Crystal, Symmetry, Functional, Result
Li₃As, P6/mmm, DFT (PBE), shear modulus (Hill average) 12.47 GPa; Young's modulus (Hill average) 32.21 GPa; elastic constant C11 69.37 GPa; elastic constant C12 10.03 GPa; elastic constant C13 -0.15 GPa
Sc3CdC, Pm-3m, DFT (PBEsol), density of states within about 0.2 eV of the Fermi level 1.289 states/eV per atom